DFT results

Compound  Space group  Case  Method  N(E) within ~0.2 eV of EF [states/eV per atom]
HfC  Fm-3m, cubic  using the TaC cell parameters  LDA (VWN)  0.140